According to DFT-r2SCAN, rhombohedral AuAlS₂ [R-3m] has an electron DOS mass mde of 0.78 m_0, an effective DOS Nc (T = 300 K) of 1.7e+19 per cm³, an energy separation to the next conduction band of 1.83 eV, a hole effective mass mp* of 0.67 m_0, a hole density-of-states effective mass of 2.7 m_0 and an effective density of states for holes at T = 300 K of 1.1e+20 per cm³.
At the DFT-r2SCAN level, tetragonal NaAmMo₂O₈ [I-4] shows an electron DOS mass mde of 14 m_0, an effective DOS Nc (T = 300 K) of 1.3e+21 per cm³, an energy of the next same-spin conduction band above the lowest conduction band of 1.16 eV, an opposite-spin CB edge relative to the overall CB minimum of 1.30 eV, a hole effective mass mp* of 34 m_0 and a hole density-of-states effective mass of 23 m_0.
According to DFT-r2SCAN, trigonal Rb₃Gd(BO₃)₂ [P-3m1] has an electron DOS mass mde of 0.37 m_0, an effective DOS Nc (T = 300 K) of 5.7e+18 per cm³, an energy of the next same-spin conduction band above the lowest conduction band of 0.92 eV, an opposite-spin CB edge relative to the overall CB minimum of 0.06 eV, a hole effective mass mp* of 2.6 m_0 and a hole density-of-states effective mass of 4.1 m_0.
According to r2SCAN+rVV10, C5H12O4 [I-4] has an electron DOS mass mde of 1.0 m_0, an effective DOS Nc (T = 300 K) of 2.5e+19 per cm³, an energy separation to the next conduction band of 2.63 eV, a hole effective mass mp* of 4.3 m_0, a hole density-of-states effective mass of 10 m_0 and an effective density of states for holes at T = 300 K of 8.3e+20 per cm³.
According to r2SCAN+rVV10, Eu2GeSe4 [P21] has an electron DOS mass mde of 0.65 m_0, an effective DOS Nc (T = 300 K) of 1.3e+19 per cm³, an energy of the next same-spin conduction band above the lowest conduction band of 0.10 eV, an opposite-spin CB edge relative to the overall CB minimum of 0.14 eV, a hole density-of-states effective mass of 22 m_0 and an effective density of states for holes at T = 300 K of 2.6e+21 per cm³.
At the DFT-r2SCAN level, NiSc7Cl12 [R-3] shows an electron DOS mass mde of 3.8 m_0, an effective DOS Nc (T = 300 K) of 1.9e+20 per cm³, an energy of the next same-spin conduction band above the lowest conduction band of 0.01 eV, an opposite-spin CB edge relative to the overall CB minimum of 0.02 eV, a hole effective mass mp* of 12 m_0 and a hole density-of-states effective mass of 4.4 m_0.
At the r2SCAN+U level, rhombohedral Cs₂GaVF₆ [R-3m] shows an electron DOS mass mde of 18 m_0, an effective DOS Nc (T = 300 K) of 2e+21 per cm³, an energy of the next same-spin conduction band above the lowest conduction band of 1.58 eV, an opposite-spin CB edge relative to the overall CB minimum of 1.20 eV, a hole density-of-states effective mass of 25 m_0 and an effective density of states for holes at T = 300 K of 3.1e+21 per cm³.
At the r2SCAN+rVV10 level, IrSCl [P3m1] shows an electron DOS mass mde of 2.3 m_0, an effective DOS Nc (T = 300 K) of 8.6e+19 per cm³, an energy separation to the next conduction band of 0.15 eV, a hole effective mass mp* of 1.4 m_0, a hole density-of-states effective mass of 5.4 m_0 and an effective density of states for holes at T = 300 K of 3.1e+20 per cm³.
At the r2SCAN+U level, trigonal TlCrMo₂O₈ [P-3m1] shows an electron DOS mass mde of 2.8 m_0, an effective DOS Nc (T = 300 K) of 1.2e+20 per cm³, an energy of the next same-spin conduction band above the lowest conduction band of 0.01 eV, a hole effective mass mp* of 5.6 m_0, a hole density-of-states effective mass of 11 m_0 and an effective density of states for holes at T = 300 K of 8.7e+20 per cm³.
At the DFT-r2SCAN level, c-Zr₃N₄ shows an electron DOS mass mde of 0.66 m_0, an effective DOS Nc (T = 300 K) of 1.3e+19 per cm³, an energy separation to the next conduction band of 0.00 eV, a hole effective mass mp* of 0.80 m_0, a hole density-of-states effective mass of 1.8 m_0 and an effective density of states for holes at T = 300 K of 5.9e+19 per cm³.
At the DFT-r2SCAN level, rhombohedral Rb₂HfW₃O₁₂ [R-3m] shows an electron DOS mass mde of 6.5 m_0, an effective DOS Nc (T = 300 K) of 4.2e+20 per cm³, an energy separation to the next conduction band of 0.00 eV, a hole effective mass mp* of 2.5 m_0, a hole density-of-states effective mass of 8.2 m_0 and an effective density of states for holes at T = 300 K of 5.9e+20 per cm³.
At the DFT-r2SCAN level, SmNiSb [F-43m] shows an electron DOS mass mde of 2.9 m_0, an effective DOS Nc (T = 300 K) of 1.2e+20 per cm³, an energy separation to the next conduction band of 2.26 eV, a hole effective mass mp* of 0.35 m_0, a hole density-of-states effective mass of 1.1 m_0 and an effective density of states for holes at T = 300 K of 2.8e+19 per cm³.
According to r2SCAN+rVV10, BaLu2Te4 [Pnma] has an electron DOS mass mde of 0.47 m_0, an effective DOS Nc (T = 300 K) of 8.1e+18 per cm³, an energy separation to the next conduction band of 0.25 eV, a hole effective mass mp* of 0.48 m_0, a hole density-of-states effective mass of 0.72 m_0 and an effective density of states for holes at T = 300 K of 1.5e+19 per cm³.
According to r2SCAN+rVV10, monoclinic K₃Sc₂SbTe₆ [C2/m] has an electron DOS mass mde of 4.2 m_0, an effective DOS Nc (T = 300 K) of 2.2e+20 per cm³, an energy separation to the next conduction band of 0.02 eV, a hole effective mass mp* of 0.98 m_0, a hole density-of-states effective mass of 4.2 m_0 and an effective density of states for holes at T = 300 K of 2.2e+20 per cm³.
At the DFT-r2SCAN level, Rb2GeCl2F4 [C2/m] shows an electron DOS mass mde of 0.77 m_0, an effective DOS Nc (T = 300 K) of 1.7e+19 per cm³, an energy separation to the next conduction band of 2.58 eV, a hole effective mass mp* of 7.1 m_0, a hole density-of-states effective mass of 9.0 m_0 and an effective density of states for holes at T = 300 K of 6.7e+20 per cm³.
According to DFT-r2SCAN, LaC2AtO6 [C2/c] has an electron DOS mass mde of 7.2 m_0, an effective DOS Nc (T = 300 K) of 4.8e+20 per cm³, an energy separation to the next conduction band of 0.09 eV, a hole effective mass mp* of 4.5 m_0, a hole density-of-states effective mass of 9.5 m_0 and an effective density of states for holes at T = 300 K of 7.4e+20 per cm³.